Crystal; Symmetry; System; Functional; Remark; Result
PtPdSi₂; Pmn2₁, no. 31; [100] axis strained by +2.4%, remaining dimensions unchanged; SevenNet-0 (machine-learned potential); -; "ΔE vs. the undeformed cell 4.178 meV per atom; applied uniaxial stress (σ > 0 for tension) 3.639 GPa"
Nb2SiN; P4/mmm; +0.75% shear strain between [110] and [001]; PET-OMAD-S (machine-learned potential); -; "ΔE vs. the undeformed cell 0.137 meV per atom; shear stress component 0.401 GPa"
Cd₃SSeTe; P3m1, no. 156; biaxially strained by +1.5% in the (0001) plane; PET-OMat-S (machine-learned potential); -; "ΔE vs. the undeformed cell 3.174 meV per atom; average in-plane stress (σxx + σyy)/2 (tensile > 0) 1.088 GPa"
cubic perovskite barium titanate; -; +2.4% biaxial (001) strain at constant perpendicular cell length; rigid-ion Morse (force field); -; "ΔE vs. the undeformed cell 15.19 meV per atom; average in-plane stress (σxx + σyy)/2 (tensile > 0) 7.407 GPa"
Sc2InAlN4; C2/m; +6.75% shear strain between [010] and [100]; PET-OMat-S (machine-learned potential); -; "ΔE vs. the undeformed cell 12.94 meV per atom; shear stress component 5.542 GPa"
Hf₄TiCN₄; R3m, no. 160; biaxially strained by -3% in the (0001) plane; MACE-MPA-0 (machine-learned potential); -; "ΔE vs. the undeformed cell 35.75 meV per atom; average in-plane stress (σxx + σyy)/2 (tensile > 0) -17.36 GPa"
2H-CuGaO2; P63/mmc; +2% biaxial strain in the (0001) plane; PBEsol+D4; -; "ΔE vs. the undeformed cell 7.524 meV per atom; average in-plane stress (σxx + σyy)/2 (tensile > 0) 5.421 GPa"
InGa₃O₆; R3, no. 146; -0.75% strain applied along the [0001] axis; PET-MAD-S 1.6+D3(BJ) (machine-learned potential); -; "ΔE vs. the undeformed cell 0.471 meV per atom; applied uniaxial stress (σ > 0 for tension) -1.962 GPa"
Mo₂Te₃S; -; 2D sheet, strained +1.2% along both in-plane axes; r2SCAN+SOC; -; "ΔE vs. the undeformed cell 3.621 meV per atom; average in-plane stress (tensile positive) 1.370 N/m"
cubic cadmium telluride; F-43m, no. 216; biaxially strained by +3% in the (111) plane; PET-MAD-S 1.6+D3(BJ) (machine-learned potential); -; "ΔE vs. the undeformed cell 12.37 meV per atom; average in-plane stress (σxx + σyy)/2 (tensile > 0) 1.938 GPa"
In₂Ga₂Se₃Te; Fmm2, no. 42; under +5.4% shear between [010] and [001]; vdW-DF-C09; -; "ΔE vs. the undeformed cell 3.399 meV per atom; shear stress component 0.812 GPa"
Cd₂SSe; Cm, no. 8; biaxially strained by +0.5% in the (100) plane; Stillinger-Weber (force field); -; "ΔE vs. the undeformed cell 0.462 meV per atom; average in-plane stress (σxx + σyy)/2 (tensile > 0) 0.567 GPa"
Pt₅NiGe₂Si₂; Cm, no. 8; -3% biaxial (001) strain at constant perpendicular cell length; PBEsol; doubtful: it includes the strain energy of another functional's geometry; ΔE vs. the undeformed cell 68.13 meV per atom
MnP-type nickel monosilicide; -; +2.4% biaxial (001) strain at constant perpendicular cell length; MACE-MPA-0 (machine-learned potential); -; "ΔE vs. the undeformed cell 15.56 meV per atom; average in-plane stress (σxx + σyy)/2 (tensile > 0) 8.056 GPa"
kesterite Cu₂ZnGeTe₄; -; +1.6% biaxial (001) strain at constant perpendicular cell length; PBEsol; -; "ΔE vs. the undeformed cell 5.155 meV per atom; average in-plane stress (σxx + σyy)/2 (tensile > 0) 1.853 GPa"
Mo2S3Te; P3m1; +1% uniaxial strain along [11-20], other dimensions held; LDA; -; "ΔE vs. the undeformed cell 1.252 meV per atom; applied uniaxial stress (σ > 0 for tension) 2.110 GPa"
inverse spinel iron(II,III) oxide; -; biaxially strained by -1.6% in the (001) plane; SevenNet-0 (machine-learned potential); -; "ΔE vs. the undeformed cell 2.283 meV per atom; average in-plane stress (σxx + σyy)/2 (tensile > 0) -2.072 GPa"
CdZnF₄; -; 2D sheet, +1.2% uniaxial strain along the shortest lattice vector; PBEsol; -; "ΔE vs. the undeformed cell 0.453 meV per atom; uniaxial membrane stress (negative in compression) 0.494 N/m"
Hf₃S₄Se₂; P-3m1, no. 164; biaxially strained by +2% in the (0001) plane; rev-vdW-DF2; -; "ΔE vs. the undeformed cell 8.855 meV per atom; average in-plane stress (σxx + σyy)/2 (tensile > 0) 2.994 GPa"
Mg2Hg3Te5; Imm2; +2.25% shear strain between [100] and [010]; PET-OMat-S+D3(BJ) (machine-learned potential); -; "ΔE vs. the undeformed cell 0.373 meV per atom; shear stress component 0.152 GPa"
wurtzite ZnSe; P63mc; -0.75% biaxial strain in the (0001) plane; PET-MAD-S 1.6 (machine-learned potential); -; "ΔE vs. the undeformed cell 1.004 meV per atom; average in-plane stress (σxx + σyy)/2 (tensile > 0) -0.951 GPa"
YGa₃O₆; R3, no. 146; biaxially strained by -3% in the (0001) plane; PBE; doubtful; "ΔE vs. the undeformed cell 24.35 meV per atom; hole conductivity effective mass (directional harmonic mean) 4.481 m₀"
cubic BaSnO3; Pm-3m; -1% uniaxial strain along [001]; CHGNet 0.3.0+D3(BJ) (machine-learned potential); -; "ΔE vs. the undeformed cell 0.958 meV per atom; applied uniaxial stress (σ > 0 for tension) -2.171 GPa"
In₄PAsSb₂; R3m, no. 160; +2% biaxial (0001) strain at constant perpendicular cell length; PBE; -; "ΔE vs. the undeformed cell 7.841 meV per atom; average in-plane stress (σxx + σyy)/2 (tensile > 0) 1.843 GPa"
MoSeTe; -; 2D sheet, strained +3% along both in-plane axes; PBE; -; "ΔE vs. the undeformed cell 20.18 meV per atom; average in-plane stress (tensile positive) 3.108 N/m"
BaCaMg₂Zn₂; Amm2, no. 38; biaxially strained by +2% in the (100) plane; MACE-MPA-0 (machine-learned potential); -; "ΔE vs. the undeformed cell 3.090 meV per atom; average in-plane stress (σxx + σyy)/2 (tensile > 0) 0.904 GPa"
Ni₂Cu₃; C2/m, no. 12; biaxially strained by -1.2% in the (001) plane; EAM (force field); -; "ΔE vs. the undeformed cell 2.381 meV per atom; average in-plane stress (σxx + σyy)/2 (tensile > 0) -2.803 GPa"
SrPbTi2O6; Fm-3m; -1% biaxial strain in the (001) plane; MACE-MPA-0 (machine-learned potential); -; "ΔE vs. the undeformed cell 2.558 meV per atom; average in-plane stress (σxx + σyy)/2 (tensile > 0) -3.359 GPa"
antimony oxysulfide; -; 2D sheet, uniaxially strained in-plane by +2.4%, normal to a shortest lattice vector; PBEsol+D3; -; "ΔE vs. the undeformed cell 1.972 meV per atom; uniaxial membrane stress (negative in compression) 0.618 N/m"
Sc₅AlN₆; C2/m, no. 12; +2% biaxial (001) strain at constant perpendicular cell length; PBE; -; "ΔE vs. the undeformed cell 13.17 meV per atom; average in-plane stress (σxx + σyy)/2 (tensile > 0) 9.391 GPa"
Ruddlesden–Popper Sr₃Co₂O₅Cl₂; -; +2% biaxial (001) strain at constant perpendicular cell length; MACE-MPA-0 (machine-learned potential); -; "ΔE vs. the undeformed cell 7.035 meV per atom; average in-plane stress (σxx + σyy)/2 (tensile > 0) 3.179 GPa"
Ti12In2TlSn; P-6m2; +2.25% uniaxial strain along [0001]; PW91; doubtful: it includes the strain energy of another functional's geometry; ΔE vs. the undeformed cell -0.770 meV per atom